formula; theory; remark; d_TS(Nb-C), breaking bond [Å]; C-H bond length in the transition state (forming bond) [Å]; magnitude of the imaginary frequency at the transition state in the rigid-slab approximation [cm^-1]; Bader charge on the adsorbate in the transition state (net) [e]; zero-point energy correction to the forward activation energy [eV]
reaction NbCp(CO)4* + H* → Nb(CO)4* + CpH* on Si-terminated NbSi2(10-12); rev-vdW-DF2; "the saddle is only one stage's, and another may be higher; the barrier may be far too high, as the path may not begin at the reactant's lowest pose; DFT didn't follow the whole path"; 2.52; 1.71; 1043; -1.56; -0.11